DFT results

rev-vdW-DF2 run on HCO on PF3-precovered Rh(111) (3.0 PF3/nm²), 1.01 nm² cell finished: shortest bond from adsorbate C to surface Rh = 2.08 Å, shortest bond from adsorbate O to surface Rh = 2.07 Å, C-H bond length within the adsorbate = 1.11 Å, C-O bond length within the adsorbate = 1.29 Å